crystal	space group	functional	Re(ε) at 633 nm	ε″(633 nm)
YMg5Pt2	Immm, orthorhombic	r²SCAN	-14	14